compound & case & functional & distance from the Zn atom to its nearest neighbour, Sb (charge +2) [Å] & distance from the Zn atom to its nearest neighbour, Al (charge 0) [Å] \\
\hline
cubic AlSb & Zn at an interstitial site & HSE06 hybrid DFT & 2.64 & 2.69 \\